DFT results

Formula & Case & Method & Remark & Result \\
\hline
Ge(001)-(2×1) surface terminated with hydrogen except at the reaction site & band of the rock of BH2 bonded to two Ge (mixed with the twist of BH2 bonded to two Ge; one mode per cell) at the reacting site after the step B2H6(g) → BH3* + BH3(g) (at the two atoms of one dimer (bare Ge and bare Ge)), computational cell 2.6 nm² in area & GGA-PBEsol & not checked against measurements; the product may have lower forms; rough, from few k-points & per-cell infrared absorption intensity summed over x and y in the surface plane 290 km/mol \\
β-Si$_{3}$N$_{4}$(0001) with 6.0 NH$_{2}$/nm² and 6.0 NH/nm² & band of the N-H stretch of weakly hydrogen-bonded NH bonded to two Si (the lower in wavenumber of 2 such; one mode per cell) at the reacting site before the step N-HfCl3* + NH3 → N-HfCl2(NH2)* + HCl (earlier: HfCl4 binds at N-H and loses Cl as HCl), computational cell 1.5 nm² in area & r2SCAN+rVV10 & not checked against measurements & infrared intensity per cell for polarization perpendicular to the surface 12 km/mol \\
hydroxylated (101) face of α-cristobalite SiO$_{2}$ with 4.9 OH nm⁻² present as single silanols & band of the Si-O stretch of OH bonded to Si (mixed with the bend of OH bonded to Si; motion of the slab's own bonds; 5 modes per cell) at the reacting site before the step O-H* + GaMe3 → O-GaMe2* + CH4, computational cell 1.6 nm² in area & rev-vdW-DF2 & not checked against measurements & infrared intensity per cell for polarization perpendicular to the surface 320 km/mol \\
p(2×2) asymmetric-dimer phase of bare Si(100) & band of the C-C stretch of CH3 bonded to C (mixed with the rock of CH3 bonded to C; the highest in wavenumber of 3 such; 3 modes per cell) at the reacting site after the step Hf(NEtMe)4 → Hf(NEtMe)3* + NEtMe*, computational cell 1.2 nm² in area & rev-vdW-DF2 & not checked against measurements; the product may have lower forms & infrared intensity per cell for polarization perpendicular to the surface 5.9 km/mol \\
bare InAs(110) & band of the torsion of CH3 bonded to N (mixed with the In-N stretch of N bonded to two C and In; skeletal bend at N bonded to two C and In; one mode per cell) at the reacting site after the step SiMe3(NMe2) → SiMe3* + NMe2*, 1.6 nm² cell & rev-vdW-DF2 & not checked against measurements; the product may have lower forms & infrared intensity per cell for polarization perpendicular to the surface 1.8 km/mol \\
bare Al(111) surface & band of the antisymmetric deformation of CH3 bonded to Al (mixed with the antisymmetric deformation of CH3 bonded to Si; 2 modes per cell) at the reacting site after the step SiMe3* → SiMe2* + Me* (earlier: SiMe3(NMe2) dissociates at its bond to NMe2), computational cell 1.1 nm² in area & r2SCAN+rVV10 & not checked against measurements; the product may have lower forms & infrared intensity per cell for polarization perpendicular to the surface 0.1 km/mol \\
bare Ru(0001) & band of the rock of CH3 bonded to Si (mixed with the rock of CH3 bonded to Ru and Si; one mode per cell) at the reacting site after the step SiHMe3 → SiMe3* + H*, 1.0 nm² cell & GGA-PBEsol & not checked against measurements; the product may have lower forms & infrared intensity per cell for polarization perpendicular to the surface 0.0 km/mol \\
bare surface of amorphous InGaZnO$_{4}$ & band of the symmetric C-H stretch of CH3 bonded to Ga (one mode per cell) at the reacting site after the step AlMe2* → AlMe* + Me* (earlier: AlMe3 monomer dissociates at its bond to Me), computational cell 1.2 nm² in area & r2SCAN+rVV10 & not checked against measurements; one small patch, and a learned potential made the glass; the product may have lower forms & infrared intensity per cell for polarization perpendicular to the surface 1.0 km/mol \\
hydroxylated monoclinic HfO2(001), with 7.6 bridging OH per nm² & band of the bend of OH bonded to two Hf (mixed with the antisymmetric Hf-O stretch of OH bonded to two Hf; symmetric Hf-O stretch of OH bonded to two Hf; the 4th highest in wavenumber of 5 such; one mode per cell) at the reacting site before the step O-H* + HfCl4 → O-HfCl3* + HCl, 1.1 nm² cell & rev-vdW-DF2 & not checked against measurements; less sure, as it couples to atoms that were held & infrared intensity per cell for polarization perpendicular to the surface 0.9 km/mol \\
Ir(111) with 0.25 ML of O in fcc hollows, (2×2) & band of the bend of CH bonded to two C and Pt (mixed with the bend of CH bonded to two C, Ir and Pt; the 2nd highest in wavenumber of 6 such; one mode per cell) at the reacting site after the step Pt(MeCp)Me3 → C9H15Pt* + H* (Pt(MeCp)Me3 dissociates at a C-H bond of the ring's methyl), computational cell 1.0 nm² in area & GGA-PBEsol & not checked against measurements; the product may have lower forms & infrared intensity per cell for polarization perpendicular to the surface 0.3 km/mol \\
AlN(10-10), with one NH2 on each top Al and one H on each top N & band of the bend of NH bonded to Al and Hf (mixed with the rock of NH2 bonded to Al; the lower in wavenumber of 2 such; one mode per cell) at the reacting site after the step N-H* + Hf(NMe2)4 → N-Hf(NMe2)3* + HNMe2, 0.9 nm² cell & r2SCAN+rVV10 & not checked against measurements; noisy force constants; the product may have lower forms & infrared intensity per cell for polarization perpendicular to the surface 5.2 km/mol \\
bare Mo(110) surface & band of the Si-H stretch of SiH bonded to three Mo (one mode per cell) at the reacting site after the step SiH3(NiPr2) → SiH3* + NiPr2*, computational cell 1.1 nm² in area & GGA-PBEsol & not checked against measurements; the product may have lower forms & infrared intensity per cell for polarization perpendicular to the surface 25 km/mol \\
Si$_{0.25}$Ge$_{0.75}$(001)-2×1:H (termination intact outside the reaction site) & band of the antisymmetric Si-H stretch of SiH3 bonded to Si (4 modes per cell) at the reacting site after the step Si2H6(g) → SiH3* + SiH3* (at the two atoms of one dimer (bare Si and bare Si)), computational cell 2.5 nm² in area & r2SCAN+rVV10 & not checked against measurements; the product may have lower forms & infrared intensity per cell for polarization perpendicular to the surface 17 km/mol \\
hydroxylated monoclinic ZrO2(001), with 7.5 bridging OH per nm² & band of the O-H stretch of hydrogen-bonded OH bonded to two Zr (the lower in wavenumber of 2 such; one mode per cell) at the reacting site after the step O-H* + MoO2Cl2 → O-MoO2Cl* + HCl, 1.1 nm² cell & GGA-PBEsol & not checked against measurements; the product may have lower forms & infrared intensity per cell for polarization perpendicular to the surface 1.5 km/mol \\
NH-terminated TiN(111), with NH occupying all the next-layer N sites & band of the bend of NH bonded to three Ti (mixed with the symmetric Ti-N stretch of NH bonded to three Ti; Ti-N stretch of NH bonded to three Ti; the 2nd highest in wavenumber of 3 such; 10 modes per cell), computational cell 0.9 nm² in area & GGA-PBEsol & not checked against measurements; an idealized termination; less sure, as it couples to atoms that were held & infrared intensity per cell for polarization perpendicular to the surface 0.0 km/mol \\
uncovered GaN(10-10) & band of the symmetric N-C stretch of CH3 bonded to N (4 modes per cell) at the reacting site after the step Hf(NMe2)4 → Hf(NMe2)3* + NMe2*, computational cell 1.0 nm² in area & r2SCAN+rVV10 & not checked against measurements; the product may have lower forms & infrared intensity per cell for polarization perpendicular to the surface 53 km/mol \\
bare W(110) & band of the C-H stretch of CH3 bonded to Si and W (mixed with the antisymmetric C-H stretch of CH3 bonded to N; the higher in wavenumber of 2 such; 2 modes per cell) at the reacting site after the step SiMe3(NMe2) → SiMe3* + NMe2*, 1.1 nm² cell & rev-vdW-DF2 & not checked against measurements; the product may have lower forms & infrared intensity per cell for polarization perpendicular to the surface 9.4 km/mol \\
bare Cu(111) surface & band of the antisymmetric deformation of CH3 bonded to N (the higher in wavenumber of 2 such; 2 modes per cell) at the reacting site after the step SiMe3(NMe2) → SiMe3* + NMe2*, computational cell 0.9 nm² in area & GGA-PBEsol & not checked against measurements; the product may have lower forms & infrared intensity per cell for polarization perpendicular to the surface 3.2 km/mol \\
bare Rh(111) surface & band of the C-O stretch of O bonded to C and Rh (one mode per cell) at the reacting site after the step CoCp(CO)2 → Co(C5H5)(CO)* + CO*, computational cell 1.0 nm² in area & GGA-PBEsol & not checked against measurements; the product may have lower forms & infrared intensity per cell for polarization perpendicular to the surface 13 km/mol \\
H-passivated 4H-SiC(0001) with one H per top-layer Si atom & band of the bend of SiH bonded to three C (10 modes per cell) at the reacting site before the step Si-H* + Hf(NMe2)4 → Si-Hf(NMe2)3* + HNMe2, computational cell 1.0 nm² in area & r2SCAN+rVV10 & not checked against measurements & infrared intensity per cell for polarization perpendicular to the surface 0.0 km/mol \\
hydroxylated (0001) surface of α-Al$_{2}$O$_{3}$ at a bridging OH coverage of 15.3 nm⁻² & band of the antisymmetric Si-C stretch of CH3 bonded to Si (mixed with the Al-O stretch of OH bonded to two Al; rock of CH3 bonded to Si; 2 modes per cell) at the reacting site before the step O-SiMe3* + AlMe3 → O-AlMe2* + SiMe4 (earlier: SiMe3(NMe2) binds at O-H and loses NMe2 as HNMe2), computational cell 1.4 nm² in area & GGA-PBEsol & not checked against measurements; rough, from few k-points & per-cell infrared absorption intensity summed over x and y in the surface plane 53 km/mol \\